When the reaction Al(C2H5)(acac)* → Al(acac)* + C2H5* on Al/Rh-terminated RhAl(110) (acac: acetylacetonate) is calculated with harmonic transition-state theory on RPBE//rev-vdW-DF2, the log10 of the forward rate constant in s⁻¹ at 200 °C is 13.0, the log10 of the forward rate constant in s⁻¹ at 300 °C is 13.1, the log10 of the forward rate constant in s⁻¹ at 400 °C is 13.1 and the log10 k$_b$ (s⁻¹ per site, unit coverages) at 300 °C is 4.9.